Computed values

crystal  symmetry  system  functional  remark  result
monoclinic HfO2  P2_1/c, No. 14  nearest-neighbor La_Hf–H_i pair, net spin 0 μB at charge 0 and 1 μB at charge -1  HSE06  one charge is never the lowest (negative U); such energies were too low in their lab check  vertical photoionization energy (electron release from charge -1) 1.11 eV
bare, unpassivated (110) RuAl  -  C atom (bonded to H and 2 C, and to Ru of the surface; one of 2 alike) of intact adsorbed thiophene, coverage 1.00 per nm²  RPBE ΔSCF on r2SCAN+rVV10 geometries  not checked against measurements; at best metastable, as a reacted form is lower  core-level C 1s binding-energy shift (relative to C bonded to H and 2 C in gaseous thiophene, after adding the adsorbate-free surface's work function) -1.60 eV
TaC  Fm-3m, No. 225  Al_C, rich limits set by the pure elements or spontaneous vacancies, ignoring other compounds  RPBE on r2SCAN geometries  not checked against measurements  solution energy (Ta-rich, Al from bulk Al) 5.15 eV; solution energy (C-rich, Al from bulk Al) 5.57 eV
P21/c-phase Hf0.5Zr0.5O2 with 12.5% of cation sites Y, 6.25% of cation sites Ti and 3.12% of O sites vacant to compensate charge  -  stress-free, one quasi-random Hf13Zr13Y4Ti2O62 cell  HSE06 on r2SCAN+rVV10 geometries  not checked against measurements  energy relative to the polar Pca21 phase -42.4 meV per formula unit
amorphous InGaZnO4 of low density (5.53 g/cm³)  -  O atom (bonded to 2 In and 1 Ga; 2.15 Å from the defect) at interstitial H (charge -1; as a hydroxyl; nearest metals In at 2.5 Å, Ga at 2.5 Å, Ga at 2.6 Å, Zn at 2.6 Å and In at 3.1 Å)  LAK on r2SCAN geometries  such values missed their lab check; a learned potential made the glass; metals trap two of the electrons, and in HSE06 such forms are almost never as stable as charge +1; includes a lasting rearrangement of the glass  quadrupole coupling C_Q of ¹⁷O 5.11 MHz
isolated system of one neutral nickel atom and one neutral indium atom  -  lowest electronic state found, head-on collision, by centre-of-mass energy  scalar-relativistic Hartree-Fock  not checked against measurements  distance of closest approach (at 3000 eV) 0.4455 Å
cubic Y2O3  -  Cl_O  DD-RSH-CAM  -  distance from the Cl atom to its nearest neighbour, Y (charge +1) 2.52 Å; displacement of the Cl atom from the lattice site (charge +1) 0.35 Å; distance from the Cl atom to its nearest neighbour, Y (charge 0) 2.53 Å; displacement of the Cl atom from the lattice site (charge 0) 0.36 Å; distance from the Cl atom to its nearest neighbour, Y (charge -1) 2.54 Å; displacement of the Cl atom from the lattice site (charge -1) 0.35 Å
rock-salt MgO with 4 Be for Mg in 16 formula units  -  one quasi-random cell, (001) film at 0% biaxial strain, space group P1, pseudocubic axes a ≤ b, single domain at 0 K and fixed strain  LDA  not checked against measurements; r2SCAN+rVV10 misses the rise in permittivity seen in real (Be,Mg)O films  permittivity between fields of ±1 MV/cm (normal to the film) 9.98; polarization induced by 1 MV/cm (normal to the film, in the stiffer sense) 0.79 μC/cm²; energy density stored at 1 MV/cm (normal to the film, in the stiffer sense) 0.40 J/cm³
adsorbed AlCl3 on clean GaN(10-10)  -  coverage 1.01 per nm², intact  RPA@PBEsol//r2SCAN+rVV10  not checked against measurements; counts from the monomer, though the vapour can be largely dimers; at best metastable, as a reacted form is lower in r2SCAN+rVV10  adsorption energy (negative if bound) -3.06 eV
FSG (SiOF) with 7 at.% F (modeled as Si36F8O68)  -  reaction Si-O + H2O → Si-OH + H-O of one molecule with one Si-O bond, at one 1.63 Å bond picked as typical, with the attacked Si bonded to 4 O, and the leaving O to 2 Si at an angle of 130° to the bond  r2SCAN+rVV10  barely checked against measurements; the glass is a bond-switching model; probably about 0.2 eV too low, to judge by coupled cluster on molecules  transition-state energy (relative to the free gas and the empty glass) 1.31 eV; activation barrier (from the molecule's lowest state beside the bond) 1.07 eV
a Si dangling bond (backed by three O) near the interface of SiO2 on Si(001) (model 3)  -  3.6 Å into the amorphous SiO2 from interface 2, total charge 0, reaction: Si-H + HF → Si-F + H2  HISS  one path at one site in one model; not checked against measurements  energy of the initial state relative to the neutral passivated site alone and HF in the gas -0.36 eV; energy of the final state relative to the neutral passivated site alone and HF in the gas -1.25 eV; reaction energy from separated reactants to separated products -1.36 eV
Si-terminated NiSi2(111) surface with one Si atom at 1.4 Å depth replaced by Br  -  Br relaxes off the site  RPBE on rescaled rev-vdW-DF2 geometries  the same calculation in rev-vdW-DF2 missed its lab check on pure metals; metastable, as the impurity lies over 1 eV lower away from the site  substitution energy (Br taken from gaseous HBr minus ½ H2, Si returned to solid Si) 3.46 eV; segregation energy (from the like site 4.6 Å deep, negative if this site is favored) -0.25 eV